Relaxed structures from a DFT study of these cases:
- an O vacancy with added Cl near the interface of monoclinic HfO2(001) on amorphous SiO2
- an O vacancy near the interface of monoclinic HfO2(001) on amorphous SiO2

They can include metastable forms and reference structures, such as a clean host or a free molecule. Learned potentials proposed many of the starting structures, and made any amorphous part.

A periodic cell (ClHf50O177Si39, charge -1), relaxed in r2SCAN:
267
Lattice="11.4649 0 0 0.1224 11.5557 0 0 0 26.6217" pbc="T T T"
O 0.531 4.077 0.025
O 10.482 1.829 0.069
O 2.88 8.645 0.065
O 7.935 8.854 0.114
O 3.448 11.317 0.068
O 1.192 6.714 0.204
O 6.118 4.167 0.272
O 2.765 2.293 0.482
O 9.64 5.272 0.539
O 0.58 9.292 0.497
O 7.446 0.249 0.613
O 5.475 7.013 0.724
Hf 5.665 11.413 0.686
Hf 3.563 6.782 0.91
Hf 9.987 9.015 0.97
Hf 0.766 2.234 1.199
Hf 7.726 4.497 1.218
Hf 9.114 0.794 1.39
Hf 4.705 3.194 1.364
Hf 2.401 10.098 1.533
Hf 0.128 5.58 1.578
O 1.179 0.313 1.743
O 3.594 4.909 1.716
Hf 6.822 7.99 1.68
O 8.288 2.692 1.771
O 5.844 9.727 1.864
O 10.619 7.352 1.982
O 5.462 1.448 2.33
O 7.743 6.164 2.45
O 10.119 10.691 2.373
O 0.904 3.77 2.518
O 3.284 8.35 2.538
O 10.801 1.753 2.712
O 8.61 8.671 2.724
O 3.854 10.972 2.746
O 6.279 4.026 2.798
O 1.658 6.272 2.82
O 3.537 2.864 3.2
O 10.346 5.138 3.245
O 8.15 0.574 3.287
O 1.247 9.747 3.251
O 5.881 7.585 3.483
Hf 0.205 0.011 3.635
Hf 7.14 2.311 3.677
Hf 2.612 4.628 3.686
Hf 9.493 6.979 3.716
Hf 4.826 9.358 3.734
Hf 3.968 1.063 4.009
Hf 10.851 3.361 4.146
Hf 1.768 7.94 4.117
Hf 8.656 10.306 4.098
Hf 6.318 5.69 4.169
O 1.927 0.803 4.372
O 6.641 10.05 4.426
O 8.844 3.082 4.457
O 4.316 5.399 4.452
O 11.221 7.591 4.538
O 5.862 1.324 5.005
O 10.541 10.576 5.021
O 1.308 3.657 5.073
O 8.223 5.937 5.104
O 3.643 8.265 5.137
O 11.142 1.486 5.306
O 4.359 10.744 5.318
O 6.593 3.792 5.371
O 2.062 6.099 5.401
O 8.949 8.392 5.388
O 3.587 2.06 5.868
O 1.352 8.987 5.899
O 10.497 4.345 5.98
O 5.958 6.58 6.041
O 8.273 11.248 5.952
Hf 1.584 1.759 6.263
Hf 10.847 8.63 6.346
Hf 6.261 10.953 6.294
Hf 8.468 4.06 6.355
Hf 3.926 6.358 6.368
Hf 9.891 0.452 6.684
Hf 5.311 2.75 6.705
Hf 3.094 9.676 6.728
Hf 0.766 5.095 6.78
Hf 7.7 7.331 6.808
O 8.867 2.203 7.035
O 6.673 9.094 7.05
O 2.12 11.468 7.009
O 4.358 4.537 7.121
O 11.277 6.863 7.184
O 6.192 1.047 7.624
O 10.857 10.294 7.627
O 1.636 3.36 7.682
O 3.987 7.967 7.737
O 8.576 5.636 7.758
O 0.081 1.314 7.907
O 4.766 10.523 7.905
O 6.975 3.631 8.014
O 2.455 5.925 8.021
O 9.343 8.192 8.102
O 4.242 2.432 8.499
O 2 9.331 8.479
O 8.89 0.164 8.556
O 11.244 4.794 8.648
O 6.64 7.014 8.678
Hf 7.893 1.919 8.934
Hf 5.638 8.79 8.92
Hf 1.069 11.14 8.857
Hf 3.309 4.212 8.971
Hf 10.234 6.52 9.12
Hf 4.708 0.616 9.272
Hf 0.154 2.92 9.332
Hf 9.353 9.911 9.324
Hf 2.506 7.574 9.424
Hf 7.074 5.188 9.476
O 2.685 0.26 9.637
O 9.601 2.776 9.6
O 7.372 9.573 9.599
O 0.54 7.216 9.838
O 5.032 4.871 9.89
O 6.571 0.871 10.193
O 11.249 10.139 10.204
O 2.023 3.188 10.287
O 8.878 5.524 10.391
O 4.442 7.713 10.372
O 0.411 1.016 10.504
O 5.113 10.228 10.482
O 7.351 3.299 10.617
O 2.737 5.643 10.663
O 4.299 1.64 11.04
O 9.81 7.794 10.969
O 2.158 8.864 11.059
O 8.931 10.833 11.14
O 11.246 3.844 11.256
Hf 2.3 1.183 11.493
Hf 7 10.357 11.549
Hf 9.257 3.418 11.622
O 6.634 6.019 11.576
Hf 0.219 8.478 11.621
Hf 4.617 5.897 11.674
Hf 10.525 0.091 11.846
Hf 6.112 2.161 11.857
Hf 1.516 4.524 12.031
Hf 3.912 9.463 11.953
O 7.406 8.577 12.178
Hf 8.381 6.887 12.253
O 3.045 11.143 12.348
O 4.96 3.863 12.598
O 6.593 0.465 12.771
O 2.498 2.844 12.794
O 1.172 7.036 12.786
O 10.99 9.857 12.78
O 3.879 7.629 12.927
O 9.528 5.109 13.021
O 0.662 0.633 13.119
O 7.706 2.871 13.162
O 3.101 5.396 13.249
O 5.45 10.162 13.152
O 4.697 1.584 13.626
Si 3.921 3.026 13.577
Si 2.57 6.893 13.612
O 0.564 4.633 13.777
Cl 9.018 0.197 14.046
O 10.07 2.897 14.04
Si 5.419 0.055 14.053
Si 10.507 4.486 14.191
O 1.763 9.756 14.238
Si 8.632 2.196 14.304
O 8.538 7.135 14.271
Si 1.091 11.28 14.425
O 3.624 3.459 15.069
O 4.451 10.996 15.139
O 2.449 7.397 15.151
O 6.45 0.542 15.27
O 2.019 0.518 15.392
O 11.3 11.027 15.432
Si 1.845 8.836 15.598
O 9.309 9.188 15.717
O 8.111 2.374 15.827
O 10.311 4.793 15.76
Si 8.591 7.723 15.752
O 0.37 8.626 16.222
Si 3.282 11.208 16.17
Si 10.694 9.789 16.268
Si 6.758 1.632 16.396
O 7.112 7.843 16.408
Si 4.272 3.635 16.518
O 5.651 2.799 16.602
O 2.724 9.731 16.628
O 4.456 5.228 16.675
O 9.385 6.856 16.902
Si 10.399 5.629 17.131
O 0.437 6.169 17.419
O 3.596 0.473 17.493
O 4.796 7.738 17.534
O 3.215 3.104 17.621
Si 6.305 8.327 17.706
O 7.005 0.923 17.83
O 6.43 9.927 17.781
O 10.437 10.309 17.762
Si 4.295 6.244 17.912
Si 3.034 1.695 18.388
O 10.058 4.722 18.46
O 2.804 6.297 18.486
O 1.479 1.456 18.746
Si 6.96 11.131 18.718
Si 1.243 6.433 18.794
O 5.272 5.634 19.054
O 6.816 7.741 19.158
Si 10.014 10.705 19.251
O 0.962 7.894 19.408
O 8.405 10.802 19.386
O 10.595 0.547 19.633
O 3.946 1.755 19.715
Si 10.838 4.459 19.88
O 0.724 5.353 19.885
O 5.831 11.288 19.866
Si 0.407 1.469 19.962
Si 6.302 6.446 19.987
O 11.276 2.942 20.129
O 10.609 9.587 20.263
O 7.549 5.509 20.358
Si 0.624 8.979 20.529
O 1.785 10.128 20.479
Si 4.79 0.776 20.679
O 9.908 4.843 21.149
O 1.183 0.984 21.318
O 5.486 6.783 21.369
O 5.87 1.689 21.464
Si 8.395 5.019 21.644
Si 2.199 11.21 21.634
O 3.794 11.547 21.588
O 5.229 4.175 21.91
O 0.612 8.397 22.049
O 7.752 3.598 22.166
Si 6.248 2.986 22.333
Si 5.039 5.686 22.478
O 8.324 6.191 22.782
O 3.547 5.822 23.031
O 1.742 10.539 23.059
Si 0.757 9.265 23.409
O 5.982 5.817 23.792
O 6.029 2.468 23.861
O 10.78 9.766 23.924
Si 7.361 6.587 24.039
O 10.139 0.669 24.294
O 1.676 4.747 24.326
O 7.073 8.147 24.293
O 11.267 2.962 24.385
Si 3.208 5.197 24.503
O 8.285 10.379 24.473
O 3.51 1.421 24.559
O 1.322 8.33 24.592
O 10.647 5.456 24.748
Si 9.817 10.732 24.774
Si 4.781 2.431 24.868
O 4.101 3.886 24.87
Si 0.319 4.354 25.04
Si 11.093 1.589 25.176
Si 7.264 9.418 25.301
O 8.084 5.998 25.378
O 1.119 1.034 25.644
O 3.472 6.24 25.653
O 5.938 10.218 25.703
Si 9.654 6.186 25.791
Si 2.749 1.081 25.955
O 10.113 7.696 25.996
Si 1.38 8.195 26.193
O 5.198 1.836 26.338
O 9.98 10.747 26.39

A periodic cell (ClHf50O177Si39, charge +1), relaxed in HSE06:
267
Lattice="11.4649 0 0 0.1224 11.5557 0 0 0 26.6217" pbc="T T T"
O 0.526 4.081 0.023
O 10.486 1.833 0.069
O 2.888 8.65 0.068
O 7.947 8.863 0.103
O 3.449 11.325 0.08
O 1.216 6.723 0.229
O 6.112 4.155 0.284
O 2.771 2.299 0.491
O 9.637 5.277 0.54
O 0.591 9.293 0.497
O 7.452 0.279 0.587
Hf 5.686 11.419 0.634
O 5.49 7.021 0.715
Hf 3.58 6.788 0.879
Hf 9.998 9.018 0.951
Hf 0.771 2.238 1.186
Hf 7.721 4.507 1.21
Hf 9.116 0.804 1.373
Hf 4.691 3.197 1.354
Hf 2.4 10.102 1.526
Hf 0.121 5.586 1.565
O 3.596 4.929 1.739
Hf 6.825 8.014 1.659
O 1.182 0.318 1.758
O 8.291 2.706 1.788
O 5.838 9.746 1.863
O 10.626 7.359 1.996
O 5.451 1.465 2.335
O 7.736 6.179 2.445
O 10.114 10.704 2.38
O 0.894 3.78 2.518
O 3.272 8.356 2.544
O 10.808 1.756 2.713
O 8.613 8.679 2.719
O 6.288 4.04 2.803
O 1.63 6.269 2.847
O 3.834 10.969 2.771
O 3.519 2.865 3.196
O 10.32 5.131 3.227
O 8.129 0.571 3.255
O 1.237 9.747 3.252
O 5.873 7.593 3.466
Hf 0.206 0.008 3.62
Hf 7.134 2.307 3.647
Hf 2.608 4.634 3.667
Hf 9.493 6.979 3.692
Hf 4.823 9.36 3.714
Hf 3.955 1.068 3.99
Hf 10.846 3.366 4.122
Hf 6.31 5.705 4.143
Hf 1.755 7.942 4.102
Hf 8.659 10.323 4.074
O 1.919 0.806 4.392
O 6.646 10.046 4.438
O 8.843 3.042 4.495
O 4.311 5.4 4.467
O 11.211 7.591 4.561
O 5.841 1.337 5.002
O 10.533 10.582 5.034
O 1.29 3.656 5.081
O 8.205 5.953 5.097
O 3.627 8.268 5.138
O 11.142 1.497 5.323
O 4.364 10.74 5.322
O 6.595 3.799 5.366
O 2.054 6.09 5.412
O 8.95 8.405 5.394
O 3.576 2.072 5.866
O 10.486 4.4 5.932
O 1.349 8.988 5.908
O 8.268 11.342 5.901
O 5.953 6.614 6.03
Hf 1.584 1.764 6.25
Hf 8.475 4.085 6.312
Hf 3.924 6.367 6.338
Hf 10.85 8.637 6.331
Hf 6.269 10.987 6.255
Hf 9.887 0.473 6.669
Hf 5.295 2.773 6.671
Hf 3.096 9.682 6.705
Hf 0.754 5.075 6.753
Hf 7.689 7.364 6.771
O 2.105 11.465 7.021
O 4.359 4.556 7.136
O 6.709 9.146 7.075
O 8.977 2.294 7.154
O 11.264 6.848 7.204
O 6.193 1.088 7.622
O 10.84 10.324 7.64
O 1.62 3.372 7.697
O 8.55 5.676 7.749
O 3.995 7.979 7.737
O 4.774 10.546 7.896
O 0.081 1.307 7.951
O 6.982 3.653 7.98
O 2.446 5.923 8.017
O 9.356 8.212 8.112
O 8.797 0.153 8.48
O 4.244 2.452 8.493
O 2.011 9.327 8.482
O 11.11 4.693 8.616
O 6.639 7.054 8.666
Hf 1.088 11.127 8.842
Hf 7.866 1.935 8.903
Hf 3.283 4.208 8.946
Hf 5.655 8.832 8.899
Hf 10.226 6.503 9.051
Hf 4.702 0.632 9.239
Hf 9.336 9.957 9.276
Hf 0.118 2.879 9.365
Hf 7.001 5.208 9.388
Hf 2.55 7.561 9.377
O 2.689 0.297 9.613
O 7.398 9.571 9.654
O 0.557 7.138 9.791
O 5.025 4.91 9.873
O 9.59 2.449 9.959
O 6.577 0.899 10.195
O 11.244 10.041 10.211
O 1.956 3.183 10.286
O 8.856 5.401 10.352
O 4.453 7.743 10.367
O 7.278 3.357 10.545
O 5.129 10.254 10.471
O 0.42 0.922 10.568
O 2.759 5.626 10.656
O 4.292 1.659 11.013
O 9.818 7.631 10.984
O 2.156 8.794 11.047
O 8.969 10.999 11.104
O 11.202 3.895 11.256
Hf 2.318 1.191 11.482
Hf 9.167 3.785 11.499
Hf 0.263 8.264 11.542
Hf 7 10.462 11.537
O 6.653 6.098 11.606
Hf 4.626 5.919 11.665
Hf 6.067 2.205 11.828
Hf 3.914 9.459 11.925
Hf 10.792 11.294 11.876
Hf 1.516 4.544 12.033
O 7.526 8.747 12.268
O 2.98 11.106 12.284
Hf 8.326 7.013 12.362
O 4.985 3.892 12.593
O 1.214 6.911 12.744
O 6.589 0.538 12.762
O 2.512 2.866 12.778
O 11.004 9.619 12.766
O 3.881 7.629 12.917
O 7.878 2.814 12.961
O 9.553 5.158 13.051
O 5.433 10.229 13.104
O 0.603 0.563 13.182
O 3.146 5.38 13.245
O 4.699 1.635 13.59
Si 3.921 3.082 13.583
Si 2.602 6.867 13.619
O 0.587 4.616 13.782
Cl 9.046 0.215 13.939
Si 5.399 0.1 14.041
O 10.129 2.878 14.02
Si 8.68 2.217 14.249
Si 10.541 4.47 14.206
O 8.445 7.11 14.338
O 1.732 9.786 14.288
Si 1.059 11.289 14.533
O 3.645 3.49 15.076
O 2.432 7.406 15.125
O 4.396 11.078 15.09
O 6.453 0.529 15.242
O 1.967 0.528 15.491
O 11.227 11.006 15.461
Si 1.858 8.844 15.625
O 8.074 2.396 15.716
O 9.328 9.125 15.726
O 10.313 4.77 15.758
Si 8.561 7.693 15.826
Si 3.285 11.222 16.2
O 0.4 8.635 16.273
Si 10.683 9.751 16.321
Si 6.761 1.624 16.369
Si 4.29 3.642 16.537
O 7.096 7.846 16.471
O 5.662 2.789 16.577
O 2.781 9.721 16.622
O 4.483 5.228 16.708
O 9.358 6.79 16.925
Si 10.394 5.583 17.155
O 0.418 6.152 17.429
O 3.616 0.471 17.515
O 3.235 3.09 17.618
O 4.783 7.742 17.572
O 7.061 0.911 17.78
Si 6.284 8.338 17.765
O 6.433 9.936 17.803
O 10.398 10.262 17.797
Si 4.291 6.244 17.948
Si 3.042 1.696 18.409
O 10.068 4.655 18.459
O 2.786 6.284 18.474
O 1.488 1.46 18.748
Si 6.979 11.149 18.72
Si 1.23 6.41 18.807
O 5.259 5.645 19.092
O 6.8 7.755 19.204
Si 10.012 10.695 19.288
O 0.937 7.863 19.425
O 8.407 10.821 19.411
O 10.616 0.532 19.618
O 3.941 1.768 19.735
O 5.843 11.338 19.844
Si 10.841 4.421 19.893
O 0.722 5.319 19.882
Si 0.422 1.449 19.971
Si 6.298 6.451 20.021
O 11.285 2.913 20.161
O 10.612 9.58 20.292
O 7.546 5.51 20.367
Si 0.62 8.952 20.547
O 1.794 10.084 20.485
Si 4.79 0.783 20.69
O 9.902 4.826 21.142
O 1.198 0.943 21.312
O 5.49 6.789 21.399
O 5.859 1.686 21.489
Si 8.395 5.005 21.643
Si 2.214 11.172 21.629
O 3.805 11.519 21.574
O 5.243 4.178 21.927
O 0.606 8.374 22.065
O 7.757 3.584 22.163
Si 6.254 2.983 22.343
Si 5.043 5.684 22.494
O 8.325 6.168 22.788
O 3.546 5.809 23.031
O 1.76 10.512 23.058
Si 0.768 9.251 23.412
O 5.978 5.826 23.811
O 6.034 2.473 23.874
O 10.803 9.764 23.944
Si 7.364 6.582 24.033
O 10.157 0.667 24.297
O 1.674 4.744 24.33
O 7.097 8.146 24.281
O 11.264 2.965 24.386
Si 3.206 5.186 24.494
O 8.303 10.381 24.465
O 3.511 1.417 24.562
O 1.329 8.319 24.601
O 10.649 5.458 24.753
Si 9.832 10.734 24.77
Si 4.779 2.43 24.861
O 4.092 3.879 24.883
Si 0.317 4.354 25.035
Si 11.098 1.596 25.174
Si 7.284 9.415 25.278
O 8.086 6.005 25.381
O 3.471 6.227 25.648
O 1.125 1.064 25.673
O 5.957 10.21 25.688
Si 9.653 6.183 25.786
Si 2.76 1.09 25.96
O 10.126 7.683 26.017
Si 1.39 8.195 26.193
O 5.183 1.832 26.337
O 9.982 10.751 26.392

A periodic cell (ClHf50O177Si39, net moment 1 μB), relaxed in HSE06:
267
Lattice="11.4649 0 0 0.1224 11.5557 0 0 0 26.6217" pbc="T T T"
O 0.525 4.082 0.027
O 10.488 1.831 0.072
O 2.883 8.65 0.067
O 7.944 8.858 0.106
O 3.451 11.325 0.078
O 1.209 6.722 0.223
O 6.12 4.159 0.286
O 2.771 2.3 0.49
O 9.632 5.278 0.538
O 0.587 9.293 0.498
O 7.451 0.267 0.601
O 5.483 7.022 0.721
Hf 5.681 11.418 0.657
Hf 3.573 6.788 0.893
Hf 9.995 9.017 0.96
Hf 0.771 2.237 1.194
Hf 7.724 4.501 1.223
Hf 9.116 0.802 1.385
Hf 4.699 3.198 1.364
Hf 2.4 10.102 1.532
Hf 0.122 5.588 1.575
O 3.599 4.924 1.734
Hf 6.823 8.005 1.671
O 1.184 0.318 1.754
O 8.289 2.698 1.784
O 5.841 9.739 1.864
O 10.622 7.358 1.995
O 5.454 1.459 2.332
O 10.114 10.699 2.376
O 0.896 3.778 2.519
O 7.737 6.173 2.454
O 3.274 8.354 2.542
O 10.808 1.755 2.711
O 8.612 8.674 2.722
O 6.286 4.033 2.806
O 1.642 6.269 2.838
O 3.842 10.968 2.763
O 3.527 2.865 3.196
O 10.332 5.137 3.235
O 8.141 0.573 3.271
O 1.242 9.748 3.251
O 5.874 7.589 3.471
Hf 0.206 0.009 3.626
Hf 7.138 2.308 3.664
Hf 2.61 4.632 3.677
Hf 9.493 6.979 3.707
Hf 4.823 9.357 3.723
Hf 3.96 1.066 3.999
Hf 10.847 3.365 4.135
Hf 1.759 7.941 4.112
Hf 8.656 10.314 4.086
Hf 6.312 5.7 4.161
O 1.923 0.805 4.384
O 6.642 10.044 4.433
O 8.842 3.074 4.47
O 4.313 5.399 4.464
O 11.215 7.589 4.555
O 5.848 1.332 5.001
O 10.533 10.583 5.024
O 1.297 3.659 5.077
O 8.212 5.948 5.107
O 3.632 8.269 5.138
O 11.143 1.493 5.309
O 4.364 10.74 5.321
O 6.595 3.796 5.37
O 2.061 6.095 5.408
O 8.954 8.396 5.397
O 3.58 2.069 5.862
O 1.35 8.988 5.903
O 8.267 11.291 5.918
O 10.491 4.372 5.957
O 5.957 6.6 6.038
Hf 1.584 1.764 6.253
Hf 8.471 4.077 6.331
Hf 10.851 8.629 6.344
Hf 6.265 10.968 6.273
Hf 3.926 6.364 6.353
Hf 9.887 0.463 6.668
Hf 5.299 2.763 6.685
Hf 3.095 9.681 6.717
Hf 0.76 5.089 6.769
Hf 7.698 7.347 6.799
O 2.115 11.469 7.015
O 8.902 2.242 7.066
O 4.357 4.547 7.128
O 6.694 9.118 7.068
O 11.268 6.855 7.202
O 6.182 1.067 7.615
O 10.843 10.311 7.63
O 1.629 3.366 7.688
O 3.987 7.975 7.738
O 8.567 5.655 7.766
O 0.082 1.31 7.919
O 4.773 10.53 7.901
O 6.98 3.646 8
O 2.452 5.924 8.018
O 9.352 8.198 8.118
O 8.829 0.156 8.496
O 4.242 2.44 8.491
O 2.001 9.332 8.476
O 11.19 4.749 8.631
O 6.647 7.029 8.68
Hf 1.078 11.136 8.844
Hf 7.87 1.93 8.898
Hf 5.648 8.805 8.909
Hf 3.301 4.209 8.957
Hf 10.228 6.498 9.101
Hf 4.702 0.623 9.253
Hf 0.141 2.901 9.343
Hf 9.338 9.945 9.289
Hf 2.523 7.57 9.398
Hf 7.051 5.193 9.452
O 2.687 0.278 9.626
O 7.383 9.566 9.63
O 9.599 2.619 9.721
O 0.544 7.192 9.816
O 5.034 4.883 9.885
O 6.57 0.895 10.186
O 11.233 10.113 10.205
O 1.998 3.191 10.287
O 8.891 5.4 10.396
O 4.443 7.728 10.367
O 0.421 0.979 10.528
O 5.124 10.237 10.476
O 7.324 3.312 10.591
O 2.751 5.638 10.654
O 4.292 1.653 11.021
O 9.819 7.688 10.991
O 2.156 8.837 11.047
O 8.933 10.937 11.104
O 11.234 3.862 11.253
Hf 2.311 1.192 11.487
Hf 7.001 10.402 11.544
Hf 9.221 3.585 11.587
O 6.645 6.058 11.574
Hf 0.239 8.387 11.577
Hf 4.618 5.912 11.66
Hf 6.08 2.185 11.84
Hf 3.911 9.466 11.938
Hf 10.715 11.495 11.856
Hf 1.518 4.535 12.027
O 7.47 8.654 12.222
Hf 8.352 6.936 12.312
O 3.018 11.13 12.315
O 4.969 3.882 12.593
O 6.587 0.502 12.758
O 2.506 2.859 12.788
O 1.19 6.986 12.758
O 10.994 9.769 12.754
O 3.877 7.633 12.917
O 9.545 5.14 13.036
O 7.769 2.852 13.084
O 5.441 10.198 13.129
O 0.646 0.601 13.15
O 3.12 5.395 13.237
O 4.699 1.615 13.6
Si 3.922 3.06 13.578
Si 2.583 6.886 13.607
O 0.574 4.629 13.774
Si 5.412 0.084 14.04
Cl 9.026 0.211 13.998
O 10.085 2.9 14.021
Si 10.527 4.483 14.2
Si 8.648 2.209 14.285
O 8.475 7.111 14.309
O 1.746 9.769 14.259
Si 1.076 11.281 14.476
O 3.646 3.48 15.071
O 2.438 7.401 15.129
O 4.428 11.055 15.115
O 6.456 0.55 15.245
O 1.986 0.514 15.448
O 11.258 11.009 15.434
Si 1.855 8.839 15.607
O 9.326 9.14 15.715
O 8.101 2.383 15.786
O 10.321 4.781 15.759
Si 8.57 7.699 15.79
Si 3.284 11.213 16.183
O 0.393 8.636 16.252
Si 10.689 9.766 16.289
Si 6.764 1.627 16.385
O 7.103 7.848 16.445
Si 4.287 3.635 16.529
O 5.663 2.792 16.594
O 2.766 9.718 16.614
O 4.475 5.223 16.699
O 9.361 6.809 16.913
Si 10.393 5.601 17.145
O 0.418 6.164 17.433
O 3.595 0.463 17.509
O 3.23 3.088 17.614
O 4.789 7.732 17.56
Si 6.292 8.326 17.743
O 7.031 0.906 17.802
O 6.428 9.924 17.807
O 10.408 10.288 17.769
Si 4.29 6.238 17.936
Si 3.036 1.691 18.398
O 10.063 4.677 18.457
O 2.79 6.28 18.477
O 1.482 1.467 18.749
Si 6.971 11.135 18.725
Si 1.234 6.412 18.805
O 5.257 5.635 19.082
O 6.807 7.738 19.184
Si 10.015 10.696 19.263
O 0.956 7.866 19.43
O 8.409 10.81 19.399
O 10.609 0.533 19.62
O 3.942 1.755 19.723
Si 10.835 4.43 19.886
O 0.72 5.322 19.882
O 5.844 11.316 19.863
Si 0.413 1.455 19.967
Si 6.295 6.442 20.008
O 11.272 2.919 20.151
O 10.615 9.577 20.264
O 7.539 5.499 20.361
Si 0.623 8.96 20.541
O 1.792 10.097 20.485
Si 4.789 0.779 20.686
O 9.899 4.831 21.14
O 1.19 0.954 21.311
O 5.486 6.786 21.386
O 5.857 1.692 21.479
Si 8.391 5.007 21.64
Si 2.207 11.185 21.63
O 3.798 11.529 21.578
O 5.239 4.181 21.927
O 0.601 8.387 22.061
O 7.753 3.588 22.166
Si 6.25 2.985 22.341
Si 5.041 5.689 22.49
O 8.321 6.18 22.774
O 3.546 5.815 23.033
O 1.753 10.522 23.057
Si 0.762 9.259 23.413
O 5.981 5.836 23.802
O 6.031 2.468 23.869
O 10.793 9.77 23.935
Si 7.367 6.593 24.027
O 10.154 0.67 24.3
O 1.678 4.741 24.332
O 7.095 8.154 24.28
O 11.266 2.965 24.39
Si 3.208 5.191 24.5
O 8.297 10.386 24.469
O 3.511 1.422 24.564
O 1.324 8.329 24.6
O 10.653 5.458 24.754
Si 9.827 10.737 24.773
Si 4.78 2.432 24.866
O 4.099 3.884 24.875
Si 0.32 4.354 25.041
Si 11.099 1.595 25.18
Si 7.28 9.419 25.288
O 8.092 6.009 25.366
O 1.126 1.058 25.666
O 3.47 6.23 25.652
O 5.953 10.215 25.694
Si 9.655 6.185 25.787
Si 2.76 1.09 25.963
O 10.126 7.686 26.012
Si 1.385 8.197 26.195
O 5.187 1.836 26.339
O 9.982 10.748 26.391
